DFT results

formula; symmetry; observed; theory; remark; formation energy [eV/atom]
HfZr2TiN2; Pm; -; r²SCAN; -; -1.37
AlB2-type BaGa2; P6/mmm; -; HSE06; -; -0.52
NiCu2Al; P4/mmm; -; r²SCAN; -; -0.29
VInPF6; P3; -; PBEsol; -; -2.04
Hf2ZrSe5Te; Cm; -; HSE06+D3(BJ); doubtful: it includes the strain energy of another functional's geometry; -1.43
Ti5Ta; P-62m; -; r2SCAN+rVV10; -; 0.06
Ta5W; P4/mmm; -; HSE06; -; -0.03
ZnGa2SeS3; Cm; -; HSE06; -; -0.84
TiRu5Al4; P4/mmm; -; vdW-DF3-opt2; doubtful: it includes the strain energy of another functional's geometry; -0.67
HfPtSi; F-43m; -; rSCAN; doubtful: it includes the strain energy of another functional's geometry; -1.11
Ti2Hf2CN3; Imm2; -; PBEsol; -; -1.67
RbNa2H2F; I4/mmm; -; rSCAN; -; -1.05
TaNbN2; Pmm2; -; LDA; doubtful: it includes the strain energy of another functional's geometry; -1.82
Nb2Cu; Fmmm; -; RPA@r2SCAN; doubtful: it includes the strain energy of another functional's geometry; 0.06
Ti2IrAg; P4/mmm; -; MACE-MPA-0 (machine-learned potential); -; -0.34
Zr2AuB2; Cmmm; -; r2SCAN+SOC; -; -0.83
TaNbGe2Si2; C2/m; -; r2SCAN+SOC; -; -0.28
BaPdAs2; Cmcm; -; optB88-vdW; doubtful: it includes the strain energy of another functional's geometry; -0.77
CaYPt4Zn2; P-6m2; -; r2SCAN+SOC; -; -0.85
In2AlBN4; Amm2; -; PBEsol; doubtful: two programs disagree under PBEsol; -0.33
magnesium phosphide; P-3m1; Mg3P2 (Ia-3): formation enthalpy = -464.6 kJ/mol (298 K, relative to white phosphorus); LDA; -; -0.66
KGaGeSeS3; P1; -; r²SCAN; -; -0.83
MgGaInSe2Te2; C2; -; PBEsol; -; -0.57
Ca3AsBr3; Pm-3m; -; PBEsol; -; -1.89